DFT (r2SCAN) run on TiWRu6Al4 (space group Pmma, #51), (2,2) superlattice finished: density of states within about 0.4 eV of the Fermi energy = 0.440 states/eV per atom
rSCAN run on Ta3Au (space group P4/mmm) finished: density of states within about 0.4 eV of the Fermi energy = 0.852 states/eV per atom
v2-sregTM run on LaPdGa2Si (space group Imm2, #44) finished: density of states within about 0.4 eV of the Fermi energy = 0.278 states/eV per atom
OFR2 run on CoNiIr4Si4 (space group P-3m1), 2 + 2 superlattice finished: density of states within about 0.4 eV of the Fermi energy = 0.355 states/eV per atom
BEEF-vdW run on hexagonal Ti3Sn finished: density of states within about 0.4 eV of the Fermi energy = 1.280 states/eV per atom
DFT (r2SCAN) run on Ta2S (space group P4/nmm) finished: density of states within about 0.4 eV of the Fermi energy = 0.468 states/eV per atom
optB88-vdW run on LiCu3 (space group I4/mmm, #139) finished: density of states within about 0.4 eV of the Fermi energy = 0.282 states/eV per atom
DFT (r2SCAN) run on Ir3Ni2 (space group R-3m, #166) finished: density of states within about 0.4 eV of the Fermi energy = 1.154 states/eV per atom, spin polarization around the Fermi energy = -18.85 %, largest single-site spin moment (m_max) = 0.619 μ_B
DFT (r2SCAN) run on CaCoSn (space group P4/nmm, #129) finished: density of states within about 0.4 eV of the Fermi energy = 0.656 states/eV per atom, spin polarization around the Fermi energy = -15.86 %, largest single-site spin moment (m_max) = 1.352 μ_B
BLYP run on HfNb2 (space group Cmcm, #63) finished: density of states within about 0.4 eV of the Fermi energy = 1.324 states/eV per atom
MS-B86bl run on Sr2Ni4GaGe (space group Pmm2, #25), (1,1) superlattice (remark: doubtful: the average over energy may be far from the value at the Fermi level itself, and can even change the other way) finished: density of states within about 0.4 eV of the Fermi energy = 0.474 states/eV per atom
DFT (LDA) run on MgCdScN (space group P2/m, #10), (3,3) superlattice finished: density of states within about 0.4 eV of the Fermi energy = 0.726 states/eV per atom
hybrid DFT (HSE06) run on BiInAsP (space group R3m, #160), (1,1) superlattice finished: density of states within about 0.4 eV of the Fermi energy = 0.294 states/eV per atom
hybrid DFT (HSE06) run on GdLuTi4Ir4 (space group P4/nmm, #129), (2,2) superlattice finished: density of states within about 0.4 eV of the Fermi energy = 0.589 states/eV per atom, spin polarization around the Fermi energy = 2.61 %, largest single-site spin moment (m_max) = 7.343 μ_B
DFT-PBEsol run on Cu5Pt5InPb (space group Pmmm), 1 + 1 superlattice finished: density of states within about 0.4 eV of the Fermi energy = 0.336 states/eV per atom
DFT-PBEsol run on tetragonal VIr finished: density of states within about 0.4 eV of the Fermi energy = 1.074 states/eV per atom
PBEsol+D3(BJ)-ATM run on TiNbC (space group P-3m1, #164), (4,4) superlattice finished: density of states within about 0.4 eV of the Fermi energy = 0.725 states/eV per atom
MS0 run on Y3ZrIr2Rh2 (space group P4/mmm, #123), (4,4) superlattice (remark: doubtful: differences from other cells or methods may come from unequal k-meshes, smearings or other settings) finished: density of states within about 0.4 eV of the Fermi energy = 0.439 states/eV per atom
MS-PBEl run on Y2AgMg (space group Fm-3m, #225) finished: density of states within about 0.4 eV of the Fermi energy = 0.963 states/eV per atom
LAK run on AgPSe (space group Pnma) (remark: doubtful: the average over energy may be far from the value at the Fermi level itself, and can even change the other way) finished: density of states within about 0.4 eV of the Fermi energy = 0.094 states/eV per atom
HISS+SOC run on ordered LaPd2SbAs0.5P0.5 (space group P-4m2, #115), (1,1) superlattice finished: density of states within about 0.4 eV of the Fermi energy = 0.270 states/eV per atom
optPBE-vdW run on CoPd3 (space group P63/mmc, #194) finished: density of states within about 0.4 eV of the Fermi energy = 1.394 states/eV per atom, spin polarization around the Fermi energy = -61.90 %, largest single-site spin moment (m_max) = 2.054 μ_B; vs expt.: CoPd3 (phase not stated): ordered moment 1.92 μB (for Co, neutron diffraction)
DFT-PBEsol run on Ru2Ge (space group Pnma) finished: density of states within about 0.4 eV of the Fermi energy = 0.876 states/eV per atom, shear modulus (VRH average) = 101.3 GPa, Hill Young's modulus EH = 269.1 GPa, highest Gamma-point phonon wavenumber of the calculated cell = 286.4 cm^-1, isotropic Poisson ratio (VRH) = 0.329, longitudinal sound speed in the polycrystalline material = 5.954 km s⁻¹
DFT (LDA) run on Sc4Cu2ZnAl (space group R-3m) finished: density of states within about 0.4 eV of the Fermi energy = 0.937 states/eV per atom